DFT results

Sc4AlInN6 (Pmmn, No. 59), 2:2 superlattice
functional: PET-OMAD-S (machine-learned potential)
formation energy: -1.51 eV/atom

HfZrN2 (P-6m2)
functional: MACE-MPA-0 (machine-learned potential)
formation energy: -1.75 eV/atom

BaCaZr2O6 (Amm2, No. 38)
functional: DFT (LDA)
remark: doubtful: it includes the strain energy of another functional's geometry
formation energy: -3.60 eV/atom

ScBiSe2Te, 2D form
functional: MS2
remark: doubtful: it includes the strain energy of another functional's geometry
formation energy: -0.87 eV/atom

HfCoNi (P-4m2, No. 115), 2:2 superlattice
functional: PET-OMat-S (machine-learned potential)
formation energy: -0.42 eV/atom

HfZrW2C2 (P3m1), 1 + 1 superlattice
functional: DFT-r2SCAN
remark: doubtful: it includes the strain energy of another functional's geometry
formation energy: -0.45 eV/atom

Hf2ZrCN2 (P3m1, No. 156)
functional: WC
remark: doubtful: it includes the strain energy of another functional's geometry
formation energy: -1.63 eV/atom

BiTeF (P6_3mc, No. 186)
functional: rSCAN
formation energy: -1.22 eV/atom

SnZnSe2, sheet
functional: PBE+D3
formation energy: -0.36 eV/atom

Cs2SnCdI6 (P4/m, No. 83)
functional: AM05
remark: doubtful: it includes the strain energy of another functional's geometry
formation energy: -1.01 eV/atom

PdFe2 (I4/mmm, No. 139)
functional: RPBE
remark: doubtful: it includes the strain energy of another functional's geometry
formation energy: -0.02 eV/atom

Bi4O4TeS (P4/nmm, No. 129), 2:2 superlattice
functional: DFT-PBE
formation energy: -0.92 eV/atom